First-principles data

DFT (PBE) gives oxygen-site nitrogen (NO) (site 2 of 4) in Ag<sub>2</sub>GaInO<sub>4</sub> [#187] (4.17% N doping) a lattice parameter a of 3.188 Å, a c lattice constant of 25.26 Å, an average bond length at the dopant site (4 nearest neighbors) of 2.035 Å and a relative variation of the volume per atom of 0.056 %.